{"compound": "GeSi7", "space_group": "P-4m2", "system": "Co substituting for Si (site 3 of 4), 1 in 28", "method": "PBEsol0", "computed energy separation between the highest filled and lowest empty states [eV]": 0.000, "total spin moment per cell [μB]": 1, "maximum site-projected spin moment [μB]": 1.404}
{"compound": "K4AuCuP2", "space_group": "C2/m", "method": "HSE06", "formation energy from the elements [eV/atom]": -0.46}
{"compound": "Hf5N4(100) slab", "space_group": "I4/m", "system": "d_slab = 10.6 Å", "method": "PET-OMAD-S (machine-learned potential)", "surface formation energy [J m⁻²]": 2.10}
{"compound": "AsNb7P7Ta", "space_group": "P2", "system": "neutral Nb vacancy defect (VNb) (site 3 of 5), 32 atoms per supercell", "method": "HSE06", "density of states within about 0.4 eV of the Fermi energy [states/eV per atom]": 0.312}
{"compound": "Co4Sb2Sc", "space_group": "P4_2/mnm", "method": "MACE-MPA-0 (machine-learned potential)", "elastic stiffness coefficient c44 [GPa]": 71.10, "ν (Hill average)": 0.342, "longitudinal wave speed cL in a polycrystal [km/s]": 5.074, "vt (polycrystal) [km/s]": 2.486, "Debye characteristic temperature from elastic data [K]": 335.5}
{"compound": "Ge7Sn", "space_group": "C2/m", "method": "GFN1-xTB (tight binding)", "density of states within about 0.4 eV of the Fermi energy [states/eV per atom]": 0.067}
{"compound": "Mn3MoTi2", "system": "(110)-oriented slab, ≈8 Å thick, Mn → Fe substitution at the outermost Mn sites", "method": "r2SCAN", "remark": "doubtful", "workfunction [eV]": 4.50}
{"compound": "CuAl7", "space_group": "P4/mmm", "method": "r2SCAN", "cell length a [Å]": 3.960, "c [Å]": 7.794}